Task: estimate the DD-r2SCANH with spin-orbit coupling result for ilmenite-type VCuO3 in R-3, #148.
Answer: computed bandgap energy 1.00 eV

Task: estimate the r2SCANh result for NaCaTiTaO6 in Pc.
Answer: computed minimum direct band gap 3.88 eV, computed energy gap including spin-orbit interaction 3.81 eV, mass per unit volume 5.68 g cm⁻³ and ΔE vs. competing phases 12 meV per atom